First-principles data

compound & system & theory & remark & BE(N 1s) relative to the Fermi edge with single-line experimental calibration [eV] \\
\hline
Ru(0001)-p(2×2)-O (θ = 1/4, hcp sites) & N atom (bonded to 2 N, and to 2 Ru of the surface) of intact adsorbed benzotriazole, coverage 0.99 per nm² & r2SCAN ΔSCF on r2SCAN+rVV10 geometries & its lab check passed, but had no case like this & 400.41 \\